r2SCAN+rVV10 gives monoclinic P2 Se6 Sn2 (space group Pc) a shear elastic modulus of 14 GPa and a modulus of elasticity in tension of 34 GPa.

DFT (r2SCAN) gives orthorhombic Ti-Cu-Al compound Ti₂CuAl₅ (space group Pbam) a shear elastic modulus of 93 GPa and a modulus of elasticity in tension of 223 GPa.

r2SCAN+U predicts that AgV2O6 (space group P-1) has a shear elastic modulus of 46 GPa and a modulus of elasticity in tension of 120 GPa.

DFT (r2SCAN) gives orthorhombic Ag2 Cl2 I1 (space group Immm) a shear elastic modulus of 9 GPa and a modulus of elasticity in tension of 23 GPa.

DFT (r2SCAN) predicts that hexagonal LiTi₃N₂ (lithium titanium nitride) (space group P6₃/mmc) has a shear elastic modulus of 36 GPa and a modulus of elasticity in tension of 96 GPa.

DFT (r2SCAN) gives SrSi2 (space group P4332) a shear elastic modulus of 35 GPa and a modulus of elasticity in tension of 89 GPa.

DFT (r2SCAN) predicts that rhombohedral Ta₃C₂ (tantalum carbide) (space group R3̄m) has a shear elastic modulus of 178 GPa and a modulus of elasticity in tension of 444 GPa.

DFT (r2SCAN) gives tetragonal Hf-Ta-Rh compound Hf₂Ta₂Rh (space group I4/mmm) a shear elastic modulus of 64 GPa and a modulus of elasticity in tension of 171 GPa.

DFT (r2SCAN) gives Pt2In2O7 (space group Fd-3m) a shear elastic modulus of 110 GPa and a modulus of elasticity in tension of 283 GPa.

DFT (r2SCAN) predicts that orthorhombic Ba1 Li1 S3 Sb1 (space group Pbam) has a shear elastic modulus of 15 GPa and a modulus of elasticity in tension of 38 GPa.

r2SCAN+rVV10 gives monoclinic KNb₅Te₈ (potassium niobium telluride) (space group C2/m) a shear elastic modulus of 32 GPa and a modulus of elasticity in tension of 81 GPa.

DFT (r2SCAN) predicts that CaZr4O9 (space group C2/m) has a shear elastic modulus of 58 GPa and a modulus of elasticity in tension of 156 GPa.

r2SCAN+rVV10 predicts that triclinic Mo₂TcSe₄ (molybdenum technetium selenide) (space group P1̄) has a shear elastic modulus of 24 GPa and a modulus of elasticity in tension of 62 GPa.

DFT (r2SCAN) predicts that Sc11Ru4 (space group Fm-3m) has a shear elastic modulus of 24 GPa and a modulus of elasticity in tension of 66 GPa.

DFT (r2SCAN) gives SrAl3Si (space group I4mm) a shear elastic modulus of 34 GPa and a modulus of elasticity in tension of 87 GPa.

DFT (r2SCAN) predicts that rhombohedral Li-Mg-Cu compound LiMg₃Cu₈ (space group R3m) has a shear elastic modulus of 45 GPa and a modulus of elasticity in tension of 117 GPa.

r2SCAN+U predicts that orthorhombic Sr₂MnTiO₅ (strontium manganese titanium oxide) (space group Ima2) has a shear elastic modulus of 60 GPa and a modulus of elasticity in tension of 155 GPa.

DFT (r2SCAN) gives orthorhombic Li-Ag-Ga compound Li₂Ag₅Ga (space group Pbam) a shear elastic modulus of 26 GPa and a modulus of elasticity in tension of 70 GPa.

DFT (r2SCAN) gives MnP-type ZrTe a shear elastic modulus of 50 GPa and a modulus of elasticity in tension of 126 GPa.

r2SCAN+rVV10 gives rhombohedral ordered Bi₂Se₁.₅S₁.₅ (space group R3m) a shear elastic modulus of 21 GPa and a modulus of elasticity in tension of 53 GPa.

DFT (r2SCAN) predicts that orthorhombic CdInCrS₄ (cadmium indium chromium sulfide) (space group Imma) has a shear elastic modulus of 30 GPa and a modulus of elasticity in tension of 80 GPa.

r2SCAN+rVV10 gives monoclinic S2 Sb1 (space group C2/m) a shear elastic modulus of 17 GPa and a modulus of elasticity in tension of 42 GPa.

r2SCAN+rVV10 gives monoclinic Ag₃VO₄ a shear elastic modulus of 15 GPa and a modulus of elasticity in tension of 41 GPa.

r2SCAN+rVV10 predicts that hexagonal Mn₅Ge₃ (manganese germanide) (space group P6₃/mcm) has a shear elastic modulus of 63 GPa and a modulus of elasticity in tension of 160 GPa.